- (100) MoP2 surface in C2/m, thickness t = 3.7 Å: DFT (PBEsol) average nearest-neighbor distance ⟨d_NN⟩ 2.421 Å, slab thickness between the outermost nuclei 1.854 Å, min. internuclear distance 2.420 Å